First-principles data

Ga dangling bond with three N back-bonds and added NH2 near the SiO2 interface on the polar faces of GaN, Ga-face GaN(0001)/SiO2, interface no. 1, 0.7 Å on the GaN side
functional: r²SCAN
remark: one site in one model; a metastable level in HSE06; a lower structure may be missing; the passivant also bonds to other atoms; its depth differs with its charge; the same calculation in HSE06 missed its lab check
transition level above valence band of GaN (+2/+1): 0.23 eV

V_N–2F complex near the interface of Si3N4 on the polar GaN faces, depth 1.4 Å in a-Si3N4 from interface 2 with the N face (000-1) of GaN
functional: TASK
remark: one site in one model; a metastable level in HSE06; the same calculation in HSE06 missed its lab check
transition level above valence band of GaN (+1/0): 3.07 eV
transition level above valence band of GaN (0/-1): 1.07 eV

O vacancy close to the GaN(0001)/Al2SiO5 interface, depth 1.1 Å in a-Al2SiO5 from interface 2 with the N face (000-1) of GaN
functional: r²SCAN
remark: one site in one model; a metastable level in HSE06; the same calculation in HSE06 missed its lab check
transition level above valence band of GaN (+1/0): 1.28 eV

N on O's site near the interface of Al2O3 on GaN(0001), 1.8 Å into the amorphous Al2O3 from interface 2, the N face, (000-1), of GaN against Al2O3, at a site bonded to 3 Al
functional: r²SCAN
remark: one site in one model; one charge is only metastable; the glass itself may hold the carrier; includes a wider rearrangement of the stack; the same calculation in HSE06 missed its lab check
transition level above valence band of GaN (+2/+1): -0.03 eV
transition level above valence band of GaN (+2/0): -0.12 eV